With r²SCAN ΔSCF on r²SCAN+rVV10 geometries, we obtain for a surface Zn atom (bonded to H and 3 O; 0.9 Å below the adsorbate-free surface's top heavy atom) beside the adsorbed product of the step SiH3* → SiH2* + H* (earlier: SiH3(NiPr2) dissociates at its bond to NiPr2) on wurtzite (B4) ZnO with a bare (10-10) surface (coverage 0.75 per nm²) (remark: its lab check passed, but had no case like this; its calibration, in a metal, may not carry over; the product may have lower forms) a core-level Zn 2p3/2 binding energy (from the vacuum level of the adsorbate-free surface, calibrated to one measured line) of 1026.64 eV.